Ba₄Bi₂O (space group I4mm) by HSE → calculated band gap 1.07 eV